Crystal & Symmetry & Theory & Intrinsic σ/τ along the a axis at 600 K [×10¹⁸ per Ω m s] & Intrinsic σ/τ along the a axis at 900 K [×10¹⁸ per Ω m s] & σ$_{cc}$/τ at zero doping and T = 600 K [×10¹⁸ per Ω m s] & σ$_{cc}$/τ at zero doping and T = 900 K [×10¹⁸ per Ω m s] \\
\hline
Ga$_{2}$CuAsTe$_{2}$ & I$\bar{4}$m2 & HSE06 + SOC & 0.0014 & 0.041 & 0.0012 & 0.033 \\